Task: estimate the ωB97M-V//ωB97X-D3(BJ) result for the gas-phase dissociation Si(NsBu2)⁺ → Si + NsBu2⁺ (rearranged) (remark: not checked against measurements).
Answer: ΔE_diss(0 K) 2.73 eV

Task: estimate the HSE06 on r²SCAN geometries result for an O atom (bonded to 4 In at 2.16 to 2.19 Å) in a-InGaZnO (In:Ga:Zn = 4:1:1) (non-defective cell, melt-quench realization 1) (remark: such values missed their lab check; a learned potential made the glass).
Answer: ¹⁷O quadrupole coupling C_Q (eQV_zz/h) -0.81 MHz

Q: What does r²SCAN+rVV10//rev-vdW-DF2 give for SiHCl₂* → SiHCl* + Cl* on Ru(0001) (remark: not checked against measurements)?
A: The reaction energy relative to isolated adsorbed species, without coadsorbate interactions is -0.69 eV.

Q: What does HSE06 on r²SCAN+rVV10 geometries give for polar orthorhombic (Pca21) Hf₀.₅Zr₀.₅O₂ with La on 12.5% of the cation sites and compensating vacancies on 3.12% of the O sites (zero external stress, single Hf₁₄Zr₁₄La₄O₆₂ SQS cell, lowest-lying free (unconstrained) switching path found, 32-f.u. cell)?
A: The computed band gap (at the transition state) is 4.99 eV.

Task: estimate the r²SCAN+rVV10 result for the reaction Ga(CH3)3(g) → Ga(CH3)2* + CH3* (dissociative adsorption; Ga(CH3)2 goes to the Si rest atom and CH3 to the Si adatom) at an adatom and the nearest rest atom (bare Si and bare Si) on clean Si(111)-2×2 with adatoms (lateral cell size 1.54 nm²).
Answer: equilibrium length of the product's newly created Ga-Si bond 2.41 Å and equilibrium length of the product's newly created C-Si bond 1.88 Å

Q: What does PBEsol ΔSCF on r²SCAN+rVV10 geometries give for an F atom (in ClF; bonded to Cl; accepting an H bond from O) of reacted ClF3 (split into ClF2O (with O from the slab, on In) and F (on In)) on amorphous InGaZnO₄ surface with OH at an areal density of 6.9 nm⁻² (surface concentration Γ = 0.86 nm⁻²) (remark: its lab check passed, but had no case like this; one small patch, and a learned potential made the glass; the surface is metastable, as it has a lower form; other products may be lower; less sure, as electrons probably drifted into a level that the hole pulls down)?
A: The binding energy Eb of the fluorine 1s level with respect to the vacuum level of the surface without adsorbates (calibrated to one measured line) is 689.26 eV.

Task: estimate the r²SCAN-D4//PBE0-D3(BJ) result for the gas-phase reaction Ru(C6H6)(tmm) → Ru(C6H6) + tmm (tmm: trimethylenemethane) (remark: not checked against measurements; a species has a lower, rearranged form).
Answer: molar reaction enthalpy at 298 K 465.7 kJ mol⁻¹

Task: estimate the DFT (r2SCAN) result for a copper atom occupying an indium lattice site in c-indium(III) oxide (6-fold O-coordinated In site, mean distance 2.18 Å, total magnetic moment 2 μB for q = 0 and 1 μB for q = -1, metastable configuration for q = -1) (remark: one charge would lose its carrier to a band; the host also self-traps holes; from an extrapolated curve; such barriers missed their lab check, and real ones can be far lower).
Answer: classical hole capture barrier at charge -1 from the configuration coordinate diagram 0.29 eV and Marcus activation energy for hole capture by the defect in charge state -1 0.26 eV

Q: What does r²SCAN ΔSCF on r²SCAN+rVV10 geometries give for a surface Zr atom (bonded to 6 O, and to N of the adsorbate; 1.5 Å below the adsorbate-free surface's top heavy atom) beside the adsorbed product of the step O-Zr(NMe2)3* + H2O → O-Zr(NMe2)2(OH)* + HNMe2 (earlier: Zr(NMe2)4 binds at O-H and loses NMe2 as HNMe2) on monoclinic ZrO₂(1̄11) hydroxylated to 4.5 bridged OH groups/nm² (surface concentration Γ = 0.75 nm⁻²) (remark: its lab check passed, but had no case like this; its calibration, in a metal, may not carry over; the product may have lower forms; less sure for a transition metal in a compound)?
A: The binding energy Eb of the zirconium 3d5/2 level with respect to the vacuum level of the surface without adsorbates (calibrated to one measured line) is 186.02 eV.

Q: What does ωB97M-V//ωB97X-D3(BJ) give for gaseous Ru(O2CH)3⁺ (triplet, cation of: tris(formato)ruthenium)?
A: The singlet–triplet splitting ΔEST (singlet minus triplet, no ZPE) is 0.18 eV.

Task: estimate the r²SCAN+rVV10 result for Ti-substituted Pca2₁ HfO₂, 3.12% of cation sites (zero pressure, single Hf₃₁TiO₆₄ SQS realization, uniform (no nucleation or domain walls) switching through the tetragonal phase).
Answer: average anion displacement relative to the cations 0.571 Å and average effective charge carried by an anion during switching -1.95 e

Q: What does CCSD(T)//ωB97X-D3(BJ) give for gaseous Li(O2CH) (name: (formato)lithium) (remark: not checked against measurements)?
A: The vertical ionization energy is 10.54 eV and the adiabatic ionisation potential (AIP) for forming the rearranged cation is 9.41 eV.

Q: What does scalar-relativistic Hartree-Fock give for a two-atom system of uncharged Br and Lu in free space (lowest electronic state found, relative to the separated-atom limit) (remark: not checked against measurements)?
A: The energy relative to the separated atoms at R = 0.35 Å is 8541.0 eV, the energy relative to the separated atoms at R = 0.4 Å is 5797.7 eV, the energy relative to the separated atoms at R = 0.45 Å is 4077.4 eV, the energy relative to the separated atoms at R = 0.5 Å is 2938.3 eV, the energy relative to the separated atoms at R = 0.6 Å is 1554.5 eV and the energy relative to the separated atoms at R = 0.7 Å is 861.0 eV.

Q: What does DFT (r2SCAN) give for a Ga atom (bonded to 4 O; 2.81 Å from the defect) at an O vacancy holding one H (charge -1; as H on metal; the missing O was bonded to 1 In and 2 Ga; nearest metals Ga at 1.8 Å, Ga at 1.8 Å, In at 2.1 Å, Ga at 3.6 Å and Ga at 3.6 Å) in a-InGaZnO (In:Ga:Zn = 2:3:1) (remark: not checked against measurements; a learned potential made the glass; it may ionize in a larger cell; metals trap two of the electrons, and in HSE06 such forms are almost never as stable as charge +1; without the cell's charged background, about 0.2 eV higher per unit of positive charge; with the core hole its sign may differ)?
A: The Ga 1s XPS binding energy shift (initial-state approximation) referenced to the mean of all Ga sites in the defect-free film is -0.16 eV and the change in the atom's initial-state Ga 1s binding energy on introducing the defect is 0.04 eV.

Q: What does PBEsol on r²SCAN+rVV10 geometries give for a free-standing wurtzite (P6_3mc) ZnO(101̄0) slab with 6 cation layers (2×1 slab, coverage of 3 H₂O per 34 Å² on each face) (remark: the same calculation in r2SCAN+rVV10 missed its lab check)?
A: The specific surface energy (mean of both faces, relative to the crystal and free H2O at 0 K) is -0.64 J m-2 and the E_ads per H₂O on the clean slab (negative if exothermic) is -1.149 eV.

Task: estimate the ωB97M-V//ωB97X-D3(BJ) result for gaseous RuEt(CO) (name: carbonyl(ethyl)ruthenium) (remark: not checked against measurements).
Answer: vertical ionization energy 7.26 eV